Calculations on rhombohedral hafnium gold carbide (Hf2AuC) (space group R3m, rhombohedral) (at the lattice parameters of Nb2AuC) with r2SCAN yield a resistivity from phonons at 300 K (in the basal plane) of 40.79 μΩ cm, a resistivity from phonons at 300 K (along c) of 130.9 μΩ cm, an electron-phonon coupling constant λ of 1.036 and an electrons' mean free path at 300 K of 1.964 nm.
Calculations on hexagonal intermetallic TiRhPt (space group P63/mmc, hexagonal) with r2SCAN yield a resistivity from phonons at 300 K (in the basal plane) of 58.36 μΩ cm, a resistivity from phonons at 300 K (along c) of 30.23 μΩ cm, an electron-phonon coupling constant λ of 0.507 and an electrons' mean free path at 300 K of 3.787 nm.
Calculations on Ba2Sr2Ag (space group P4/mmm) (on the lattice of Ba2Sr2Cu) with r2SCAN yield a resistivity from phonons at 300 K (in the basal plane) of 58.23 μΩ cm, a resistivity from phonons at 300 K (along c) of 66.20 μΩ cm, an electron-phonon coupling constant λ of 0.285 and an electrons' mean free path at 300 K of 5.767 nm.
With r2SCAN, we obtain for rhombohedral intermetallic TiAl5 (space group R-3c, rhombohedral) a resistivity from phonons at 300 K (in the basal plane) of 33.26 μΩ cm, a resistivity from phonons at 300 K (along c) of 53.66 μΩ cm, an electron-phonon coupling constant λ of 0.521 and an electrons' mean free path at 300 K of 4.777 nm.